Simulation summary

Ni diffusion along the Σ5(310)[001] STGB in fcc Cu by DFT-r2SCAN (remark: this method missed its lab check) => E$_{m}$ of the substitutional Ni–Cu vacancy pair along [001] 0.77 eV, E$_{m}$ of the substitutional Ni–Cu vacancy pair along [1$\bar{3}$0] 0.90 eV, Ni interstitial/interstitialcy migration energy, [001] direction 0.46 eV, Ni interstitial/interstitialcy migration energy, [1$\bar{3}$0] direction 0.86 eV